DFT results

bare, unpassivated (-111) surface of the monoclinic polymorph of HfO2, F atom (in C5HF6O2; bonded to C; F-C 1.33 Å; one of 2 alike) of reacted hexafluoroacetylacetone (enol) (split into C5HF6O2 (on Hf) and H (on O)), coverage 0.76 per nm²; HSE06 ΔSCF on r2SCAN+rVV10 geometries (remark: not checked against measurements; other products may be lower); core-level F 1s binding-energy shift (relative to F bonded to C in gaseous Hhfac, a mean over 3 such atoms): -0.49 eV